W2VMoSi8 (P-1) / r2SCAN (remark: doubtful: it includes the strain energy of another functional's geometry) / energy relative to the composition-weighted average of WMoSi4 and WVSi4 in their C2/m forms: 0.896 meV per atom